DFT results

Within DFT-PBEsol, a single Mn adatom at an A step (with a square microfacet) of Ti(0001) (remark: the adatom is metastable, as it's lower once it enters or rearranges the surface; the program warned about an electronic state; functionals disagree on its spin) is found to have a distance to the closest Ti atom at the foot of the step of 2.26 Å and a magnitude of the Hirshfeld-partitioned spin moment at the step foot of 0.00 Bohr magnetons.